Calculated properties

Calculations on half-Heusler NbRuSb (F-43m) with B3LYP yield a theoretical minimum direct band gap of 2.661 eV.